DFT results

C26H16O2 (P21/c) (at 0.5 GPa) was studied in r²SCAN+D4 (remark: doubtful: the cell isn't fully relaxed), where its CBM effective mass equals 1.25 m_0.